Task: estimate the PBE0-D3(BJ)//ωB97X-D3(BJ) result for the reactant complex of the gas-phase ligand exchange AlH(CH3CH(CH3)O)(CH3) + AlH3 → AlH2(CH3CH(CH3)O) + AlH2(CH3) (singlet) (remark: not checked against measurements).
Answer: H_rel (298 K, separated reactants as zero) -195.0 kJ mol⁻¹

Task: estimate the ωB97M-V//ωB97X-D3(BJ) result for an intermediate of the gas-phase ligand exchange Ru(acac)2(CO)2 + AlCl3 → Ru(acac)Cl(CO)2 + Al(acac)Cl2 (singlet, with both the old and the new bonds; acac: acetylacetonate) (remark: not checked against measurements).
Answer: H_rel (298 K, separated reactants as zero) -161.2 kJ mol⁻¹

Task: estimate the PBE0-D3(BJ)//ωB97X-D3(BJ) result for the post-reaction complex for the gas-phase ligand metathesis MoO2Cl2 + In(CH3)3 → MoO2(CH3)Cl + In(CH3)2Cl (singlet) (remark: not checked against measurements).
Answer: H_rel (298 K, separated reactants as zero) -110.5 kJ mol⁻¹

Task: estimate the ωB97M-V//ωB97X-D3(BJ) result for the reactant adduct in the vapor-phase ligand-exchange step SiBr4 + Al(C2H5)3 → SiBr3CH2CH3 + Al(C2H5)2Br (singlet) (remark: not checked against measurements).
Answer: H_rel (298 K, separated reactants as zero) -27.0 kJ mol⁻¹